Br trapped at a vacancy of Al in IrAl (space group Pm-3m) (Br next to 8 Ir and 6 Al) was studied in RPBE on rescaled r2SCAN geometries (remark: not checked against measurements; the real crystal is probably full of vacancies, unlike this ideal one; the small cell strains the interstitial, raising its energy), where its binding energy of interstitial Br to the vacancy (positive if they attract, without zero-point energy) equals 5.09 eV and its binding energy of interstitial Br to the vacancy (positive if they attract, with zero-point energy from r2SCAN) equals 5.11 eV.
Hf on In's site next to interstitial O in InGaZnO4 (space group P2/m) (with its cations ordered, on the In site with 6 O neighbours at a mean 2.19 Å, net spin 0 μB at charge +1 and 1 μB at charge 0, in a metastable form at charge +1) was studied in DD-r2SCAN (remark: a lower electronic state was found; one charge is never the lowest (negative U); such values missed their lab check), where its relaxation energy (charge +1, from the geometry of charge 0) equals 2.78 eV, its Huang Rhys factor (charge +1, from the geometry of charge 0) equals 52, its effective phonon energy (charge +1, along the +1/0 configuration coordinate) equals 52 meV and its effective phonon energy (charge 0, along the +1/0 configuration coordinate) equals 35 meV.
Within rev-vdW-DF2, SiCl4 adsorbed on Si-terminated Mo3Si(110) precovered with 3.0 CO per nm² (1.35 nm² cell) is found to have a net Bader charge on the adsorbate of -0.03 e, a work function change on adsorption of -0.36 eV and a highest harmonic wavenumber of the adsorbate of 598 cm-1.
Within r²SCAN, a pair made of substitutional P and substitutional Sb in diamond-cubic germanium (at the measured lattice, charge 0, C3v symmetry, local vibrational mode: the only one, 2-fold degenerate) is found to have a harmonic wavenumber of 376 cm-1 and a harmonic wavenumber (64-site cell, one k-point) of 386 cm-1.